Computed values

* gaseous Cu(C7H10F6NO)2 (C7H10F6NO has SMILES CNC(C)CC([O-])(C(F)(F)F)C(F)(F)F), from the crystal with space group P2/c, 2 formula units per primitive cell: r2SCAN on an unrelaxed geometry taken from a crystal energy of the S = 3/2 state relative to the S = 1/2 state 490 kJ/mol
* gaseous Cu(C13H17N2)2 (C13H17N2 has SMILES CCN=C(C)C=C([N-]C)c1ccccc1), from the crystal with space group P-1, 2 formula units per primitive cell: r2SCAN on an unrelaxed geometry taken from a crystal energy of the S = 3/2 state relative to the S = 1/2 state 228 kJ/mol
* gaseous V(NMe2)4, from the crystal with space group P-1, 4 formula units per primitive cell: r2SCAN on an unrelaxed geometry taken from a crystal energy of the S = 3/2 state relative to the S = 1/2 state 282 kJ/mol
* gaseous Co(C5H5)2, from the crystal with space group P21/c, 2 formula units per primitive cell, hypothetical packing copied from the Fe analogue: r2SCAN on an unrelaxed geometry taken from a crystal energy of the S = 3/2 state relative to the S = 1/2 state 149 kJ/mol, energy of the S = 5/2 state relative to the S = 1/2 state 627 kJ/mol